{"formula": "cubic AlSb", "case": "O substituting for Sb (OSb), defect charge -1, O relaxes away from the ideal site", "xc": "HSE06", "distance from O to Al (the 2 nearest Al among the neighbors of O and of its starting site) [Å]": 1.88, "stretching force constant between O and Al (the 2 nearest Al among the neighbors of O and of its starting site) [eV/Å²]": 5.7, "distance from O to Al (the 3rd nearest Al among the neighbors of O and of its starting site) [Å]": 1.95, "stretching force constant between O and Al (the 3rd nearest Al among the neighbors of O and of its starting site) [eV/Å²]": 2.8, "distance from O to Al (the 4th nearest Al among the neighbors of O and of its starting site) [Å]": 3.34, "stretching force constant between O and Al (the 4th nearest Al among the neighbors of O and of its starting site) [eV/Å²]": 0.3}
{"formula": "cubic AlAs", "case": "O interstitial defect (O_i), charge state -2", "xc": "PBEsol", "distance from O to Al (the 4 nearest Al) [Å]": 1.98, "stretching force constant between O and Al (the 4 nearest Al) [eV/Å²]": 1.7, "distance from O to As (the 6 nearest As) [Å]": 2.99, "stretching force constant between O and As (the 6 nearest As) [eV/Å²]": 2.3}